Simulation summary

LDA (VWN) gives PtPdNi2Si2Ge2 [Pm] (remark: doubtful: it includes the strain energy of another functional's geometry) a formation energy referenced to the Pm phases of PtPdNi2Si4 and PtPdNi2Ge4 of 23.33 meV atom⁻¹.
GLLB-SC gives Ge4Se3S [R3m] an electron effective mass of 0.25 m_0.
r2SCAN+rVV10 predicts that Bi substituting for Pb in In4Sn3Pb [I-42m] (substituted fraction x = 1/4) has a density of electronic states g(E) within roughly 0.4 eV on either side of the Fermi level of 0.496 states/eV per atom.
LDA gives Fe3Co [R-3m] a density of electronic states g(E) within roughly 0.4 eV on either side of the Fermi level of 0.912 states/eV per atom, a spin polarisation in the vicinity of the Fermi level of -7.22 % and a maximum site-projected spin moment of 2.382 Bohr magnetons.
PBE+D3 predicts that a sheet of CaCdI4 [P2/m] (3-layer stack) has an E_vac − E_VBM of 6.33 eV.
RPBE predicts that a neutral Ru-on-Ge antisite in Ru4GeSi3 [R3] (32-atom cell) has a computed HOMO-LUMO gap of 0.000 eV.
SevenNet-0+D3(BJ) (machine-learned potential) predicts that a neutral Cl vacancy defect in LiCl [Immm] ((110) biaxial strain ε = +1.5%, 54-atom cell, Cl-rich limit) has an E_form of 2.70 eV.
GGA-PBEsol predicts that a neutral Ta vacancy defect (site 2 of 3) in Ta3NbO10 [Amm2] (supercell of 28 atoms) (remark: doubtful) has a maximum site-projected spin moment of 0.954 Bohr magnetons.